Simulation summary

Interstitial Cl diffusion in tetragonal niobium trialuminide (NbAl3) [I4/mmm] was studied in PBEsol on rescaled r²SCAN geometries (remark: not checked against measurements), where its migration barrier for diffusion in three dimensions (without zero-point energy) equals 0.89 eV and its migration barrier for diffusion in three dimensions (with zero-point energy from r2SCAN) equals 0.88 eV.
An O atom (neighbours Ga at 1.82 Å (which has 4 O), Ga at 1.87 Å (4 O), Ga at 1.99 Å (5 O)) in amorphous In-Ga-Zn oxide (In:Ga:Zn = 1:4:1) (defect-free, quenched sample 1, 1 eV broadening, energy scale calibrated to ZnO's measured peak) was studied in r²SCAN with half a core hole (remark: such values missed their lab check; a learned potential made the glass), where its onset of the O K-edge absorption (where the cross-section reaches 0.25 Mb) equals 532.91 eV, its centroid of the O K-edge absorption (over 528 to 548 eV) equals 539.48 eV, its peak energy of the O K-edge absorption (1st of 2 peaks) equals 535.2 eV and its peak energy of the O K-edge absorption (2nd of 2 peaks) equals 539.9 eV.
Within RPBE, Li at the Σ5 (210)[001] symmetric tilt grain boundary in bcc Mo (one solute atom per 0.89 nm²) (remark: only its sign in r2SCAN was checked against measurements) is found to have a Rice-Wang change in the work of separation per solute atom (negative if embrittling) (solute at its most stable site on either fracture surface) of -1.77 eV.
Within HSE06 on r²SCAN geometries, an H atom (of a hydroxyl; nearest O at 1.008 and 1.63 Å; its O has Ga at 1.99 Å (which has 5 O), In at 2.25 Å (6 O), In at 2.28 Å (6 O)) at interstitial H (charge +1; as a hydroxyl; nearest metals In at 2.6 Å, In at 2.6 Å, Ga at 2.6 Å, Ga at 2.7 Å and In at 3.0 Å) in amorphous In-Ga-Zn oxide (In:Ga:Zn = 3:2:1) (remark: such values missed their lab check, which had only other elements; a learned potential made the glass) is found to have a quadrupole coupling C_Q of ²H of 0.179 MHz and a field-gradient asymmetry η of 0.07.
Rh(100) with adsorbed CHCCHCCO was studied in rev-vdW-DF2, where its shortest bond from adsorbate C to surface Rh equals 1.99 Å, its C-H bond length within the adsorbate equals 1.10 Å, its longest C-C bond length within the adsorbate equals 1.46 Å and its C-O bond length within the adsorbate equals 1.19 Å.
An O atom (bonded to 2 Ga and 1 Zn; 3.24 Å from the defect) at an O vacancy holding one H (charge +1; as H on metal; the missing O was bonded to 1 Ga and 3 Zn; nearest metals Zn at 1.6 Å, Ga at 2.3 Å, Zn at 2.5 Å, Ga at 3.0 Å and Zn at 3.2 Å) in amorphous In-Ga-Zn oxide (In:Ga:Zn = 1:3:6) was studied in HSE06 on r²SCAN geometries (remark: such values missed their lab check; a learned potential made the glass), where its quadrupole coupling C_Q of ¹⁷O equals 4.69 MHz.
an O monovacancy near the interface of ZnO(11-20) capped with amorphous Al2O3 (d = 5.6 Å from interface 2 into ZnO, NN: 4 Zn) was studied in TASK (remark: one site in one model; the same calculation in HSE06 missed its lab check), where its transition level above valence band of ZnO (+2/0) equals 0.56 eV.
Within r²SCAN-D4//ωB97X-D3(BJ), the complex of Co(SiCl3)(CO)3 with CH3CHCH2 resulting from gas-phase silyl group transfer between Co(CH2CHCH2)(CO)3 and SiHCl3 (multiplicity: singlet) (remark: not checked against measurements) is found to have an enthalpy at 298 K relative to the separated reactants of -82.3 kJ/mol.